According to r²SCAN+rVV10, one HF molecule in hydrogen-free silicon oxycarbide glass with 9 atomic percent carbon (simulated as Si42C10O64) (one amorphous cell, at its Si13C1O12 ring bottleneck, nearest atom 2.87 Å from the center in the gas-free matrix, minimum penetrant–matrix distance H–O 2.29 Å) (remark: not checked against measurements; the glass is a bond-switching model; for the intact gas, which may also react with the glass; a lower path may be missing) has a barrier to permeation (highest point of the easiest path through the glass, relative to the free gas) of -0.27 eV, a barrier to diffusion (highest point of the easiest path through the glass, relative to the lowest site) of 0.30 eV and a zero-point correction to the barrier to permeation of 0.03 eV.

According to r²SCAN+rVV10, one Ar atom in hydrogenated amorphous silicon carbide (SiC:H) with 42% H (modelled as Si40C44H60) (at one cell's bottleneck, centred 1.51 Å from the nearest atom of the undisturbed glass, closest contact Ar to H 2.16 Å) (remark: not checked against measurements; the glass is a bond-switching model) has a barrier to permeation (highest point of the easiest path through the glass, relative to the free gas) of 1.20 eV, a barrier to diffusion (highest point of the easiest path through the glass, relative to the lowest site) of 1.33 eV and a zero-point correction to the barrier to permeation of 0.02 eV.

According to PBE0-D3(BJ) on r²SCAN+rVV10 geometries, one H2O molecule in OH-containing amorphous SiO2 (OH/Si molar ratio 1/6, cell composition Si36O75H6) (at the bottleneck in one periodic cell, closest contact 2.34 Å between H of the gas and O of the glass, opening centred 2.34 Å from the nearest atom of the undisturbed structure) (remark: not checked against measurements; the glass is a bond-switching model; a lower path may be missing) has a barrier to permeation (highest point of the easiest path through the glass, relative to the free gas) of -0.14 eV and a barrier to diffusion (highest point of the easiest path through the glass, relative to the lowest site) of 0.57 eV.

At the r²SCAN+rVV10 level, one CH4 molecule in amorphous SiO2 of ordinary density, built by bond switching (at one cell's bottleneck, in a ring of 7 Si and 7 O atoms, centred 2.23 Å from the nearest atom of the undisturbed glass, closest contact H to O 1.95 Å) (remark: not checked against measurements; the glass is a bond-switching model) shows a barrier to permeation (highest point of the easiest path through the glass, relative to the free gas) of 1.32 eV, a barrier to diffusion (highest point of the easiest path through the glass, relative to the lowest site) of 1.53 eV and a zero-point correction to the barrier to permeation of 0.16 eV.